L21 TaCo2Al, (110) facet, 6.2 Å thick layer / DFT (LDA) / work function: 4.53 eV
Nb6WPt (I4/mmm, #139), (100) facet, 9.2 Å thick layer / hybrid DFT (HSE06) / work function: 4.41 eV
Co6Cu (C2/m, #12), (001) facet, 22.0 Å thick layer / DFT (r2SCAN) / work function: 4.50 eV
NbWS3Se, neutral Se_S (site 2 of 3) in a sheet, simulation box of 36 atoms / rev-vdW-DF2 (remark: doubtful) / work function: 5.91 eV
Heusler MnFe2Al (Fm-3m), (110) surface, 4.0 Å film / r2SCAN+rVV10 (remark: not the ground state; doubtful) / work function: 4.65 eV
ZrNb2Te6 (C2/m, #12), 2D form, layer count 2 / DFT (LDA) / work function: 4.99 eV
SrPt2Zn4 (P4_2/mnm, #136), (001) facet, 10.3 Å thick layer / DFT-PBEsol (remark: doubtful) / work function: 3.89 eV
Au2Cu3, (001) film, about 15 Å thick, with Ag for the outermost Au / HSEsol+SOC / work function: 4.18 eV
IrO2 (P42/mnm), (101) surface, 5.2 Å film / DFT (r2SCAN) / work function: 5.35 eV
V4Cr3 (Cm, #8), (010) facet, 4.3 Å thick layer / MS-PBEl / work function: 3.65 eV
HfIrCoIn (F-43m, #216), (110) facet, 6.7 Å thick layer / DFT (r2SCAN) (remark: doubtful) / work function: 4.35 eV
TaNbW6 (Imm2, #44), (010) facet, 11.2 Å thick layer / r2SCAN+SOC / work function: 4.78 eV
WCo5 (P-62m, #189), (10-10) facet, 7.5 Å thick layer / DFT (r2SCAN) (remark: doubtful) / work function: 4.46 eV
YCu2As2 (P-3m1, #164), (11-20) facet, 8.1 Å thick layer / DFT (LDA) / work function: 4.61 eV
TiMo2Al (F-43m, #216), (110) facet, 4.4 Å thick layer / r2SCAN+rVV10 / work function: 4.61 eV
Pd2Ga2Al, (10-10) film, about 11 Å thick (on the ordered crystal's own axes), with Tl for the outermost Ga / hybrid DFT (HSE06) / work function: 4.06 eV
Mg3Y2Au4, slab cut parallel to the (10-10) plane, ~8 Å thick, indexed on the ordered crystal's axes, outermost Au replaced by Ag / DFT-PBEsol / work function: 3.44 eV
Au2Ag3Zn6 (C2/m, #12), (100) facet, 18.7 Å thick layer / GAM / work function: 4.17 eV
dihafnium silicide (Hf2Si), slab cut parallel to the (10-10) plane, ~12 Å thick, outermost Hf replaced by Ta / DFT-PBEsol / work function: 4.16 eV
CoNi2Al4 (R-3m, #166), (0001) facet, 6.5 Å thick layer / r2SCAN+rVV10 / work function: 4.63 eV
L10 FeNi (P4/mmm), (110) surface, 8.7 Å film / PBEsol+SOC / work function: 4.71 eV
Ca3ZnAl3Ge2 (P-62m, #189), (10-10) facet, 6.0 Å thick layer / r2SCAN+SOC / work function: 3.32 eV
Ti5Si (R32, #155), (10-10) facet, 4.3 Å thick layer / DFT-PBEsol / work function: 3.87 eV
ditungsten boride (W2B) (I4/mcm, #140), (101) facet, 7.2 Å thick layer / DFT-PBEsol / work function: 4.40 eV
CoNi4Cu3 (P3m1, #156), (11-20) facet, 6.2 Å thick layer / SOGGA / work function: 4.53 eV
Hf2TaTe6 (C2/m, #12), 2D form, 1 layer thick / rev-vdW-DF2 / work function: 4.72 eV
Mg3ZnAl (C2/m, #12), (110) facet, 8.4 Å thick layer / HISS / work function: 3.52 eV
Au5Cu2 (C2/c, #15), (001) facet, 10.8 Å thick layer / DFT (r2SCAN) (remark: doubtful: the cells may differ in a second way, such as a distortion that only some of them made, so their differences needn't come from the stated change) / work function: 4.97 eV
SrCo2PAs (I4mm, #107), (100) facet, 5.7 Å thick layer / rMS-RPBEl (remark: doubtful) / work function: 3.51 eV
NiCu3Al (R3m, #160), (11-20) facet, 9.1 Å thick layer / DFT (r2SCAN) (remark: doubtful) / work function: 4.38 eV
CrIrNi (P2_1/m, #11), (010) facet, 4.2 Å thick layer / DFT (r2SCAN) / work function: 5.12 eV
RuIr2Co (I4/mmm, #139), (100) facet, 3.7 Å thick layer / DFT (r2SCAN) (remark: doubtful) / work function: 5.11 eV